First-principles data

Ni3 Rh2 (space group Immm) by PET-OMat-S (machine-learned potential) -> polycrystalline shear modulus in the Voigt-Reuss-Hill approximation 92.97 GPa, E$_{VRH}$ 240.9 GPa, Poisson's ratio (Hill) 0.296, longitudinal wave velocity of the polycrystalline aggregate 5.554 km s⁻¹, v$_{t}$ (polycrystal) 2.992 km s⁻¹, Debye temperature from elastic constants 431.8 K
Cu1 Fe2 O8 Sr3 (space group Pmmm) by HSE06 hybrid DFT -> calculated band-gap energy 0.00 eV
Cu1 Mn1 Ni6 (space group P4/mmm) by OFR2 -> magnetization M 0.84 Bohr magnetons per atom
Cl2 I1 Li1 (space group P6$_{3}$/mmc) by HSE06 hybrid DFT -> CBM effective mass 0.53 m_e
AgCu2I4 (space group P-42m) by r2SCAN meta-GGA -> formation energy -0.38 eV atom⁻¹
Ag2 Bi2 Li1 Rb3 (space group Pm) by DFT (PBEsol) -> density 5.296 g/cm³, mean nearest-neighbour distance 3.111 Å, a-axis length 6.803 Å, cell parameter along the b axis 5.968 Å, lattice parameter c 7.018 Å, angle between the a and c axes of the conventional cell 99.21 deg
Sn3 Y1 (space group I4/mmm) by r2SCAN meta-GGA -> density 6.936 g/cm³, mean nearest-neighbour distance 3.105 Å, a-axis length 8.524 Å, lattice parameter c 11.73 Å, ⟨d$_{NN}$⟩ (Sn site, 5-fold coordination) 3.128 Å
Pb5 Sr1 Te6 (space group C2/m), +1.5% biaxial strain in the (001) plane by r2SCAN meta-GGA -> volume 36.0 Å3/atom
Bi10 Te3 (space group R$\bar{3}$m) by DFT-LDA -> density of states within about 0.4 eV of the Fermi energy 0.173 states/eV per atom
Fe1 La1 Si1 (space group P4/nmm), +3% biaxial strain in the (100) plane by HSE06 hybrid DFT -> calculated band-gap energy 0.00 eV
Ga1 Na1 Si1 (space group P4/nmm) by MACE-MPA-0 (machine-learned potential) (remark: without LO-TO splitting) -> highest optical phonon frequency at Γ 250 cm-1
Bi1 Cd1 K1 Na1 Sb1 Zn1 (space group P3m1) by r2SCAN meta-GGA -> a-axis length 4.729 Å, lattice parameter c 9.290 Å, density 5.266 g/cm³, mean nearest-neighbour distance 2.978 Å